- SrPdAl₃ (#107): PET-OMat-S (machine-learned potential) G_VRH 30.73 GPa, polycrystalline Young's modulus (Hill) 79.98 GPa, elastic stiffness coefficient c11 102.7 GPa, elastic stiffness coefficient c12 37.89 GPa, elastic stiffness coefficient c13 55.12 GPa, elastic stiffness coefficient c33 105.9 GPa
- PbTiO3 (R3c): DSH calculated band gap Eg 4.02 eV